MgLaPdSi2 (space group I-4m2), (100) surface, 6.3 Å film by DFT-r2SCAN → surface energy γ 1.49 J m⁻²
SnPt₂LaP (space group P4/nmm), (110) surface plane, thickness t = 8.9 Å by HISS (remark: doubtful: it includes the strain energy of another functional's geometry) → surface energy γ 1.03 J m⁻²
CoTa₂Si₂ (space group C2/m), (100) surface plane, thickness t = 4.2 Å by DFT-PBEsol → surface energy γ 2.77 J m⁻²
RbCaCl₃ (rubidium calcium chloride) (space group I4/mcm), (100) surface plane, thickness t = 3.7 Å by DFT-PBEsol → surface energy γ 0.28 J m⁻²
Cs₂SeF₄Cl₂ (space group I4/m), (101) surface plane, thickness t = 17.4 Å by DFT-HSE06 (remark: doubtful: it includes the strain energy of another functional's geometry) → surface energy γ 0.08 J m⁻²
IrZrScMg (space group F4̄3m), (110) surface plane, thickness t = 14.1 Å by SCAN+rVV10 (remark: doubtful: it includes the strain energy of another functional's geometry) → surface energy γ 1.15 J m⁻²
Rh₅Hf₄Sc (space group P4/mmm), (110) surface plane, thickness t = 4.6 Å by PET-OMat-S (machine-learned potential) → surface energy γ 1.40 J m⁻²
IrRu₂ (space group P3̄m1), (101̄0) surface plane, thickness t = 9.4 Å by DFT (LDA) → surface energy γ 3.74 J m⁻²
perovskite calcium iridate, (001) surface plane, thickness t = 7.9 Å by DFT (LDA) (remark: doubtful: it includes the strain energy of another functional's geometry) → surface energy γ 2.05 J m⁻²
La2Fe2P2N (space group C2/m), (110) surface, 10.4 Å film by DFT-r2SCAN → surface energy γ 1.39 J m⁻²
AlGaInP₃ (space group Cmc2₁), (110) surface plane, thickness t = 3.9 Å by r2SCAN+D3(BJ) → surface energy γ 0.78 J m⁻²
IrIn2O6 (space group Pnnm), (001) surface, 8.7 Å film by DFT-PBEsol → surface energy γ 1.31 J m⁻²
SnBa₂Ge (space group Amm2), (010) surface plane, thickness t = 7.7 Å by r2SCAN+rVV10 (remark: doubtful: it includes the strain energy of another functional's geometry) → surface energy γ 0.92 J m⁻²
Mg2CoSn (space group P63/mmc), (11-20) surface, 8.8 Å film by DFT-PBEsol → surface energy γ 1.20 J m⁻²
AuPd (space group Pmma), (100) surface plane, thickness t = 11.7 Å by DFT-PBEsol → surface energy γ 1.31 J m⁻²
MAX-phase V₂CGe, (112̄0) surface plane, thickness t = 5.9 Å by DFT-r2SCAN → surface energy γ 2.53 J m⁻²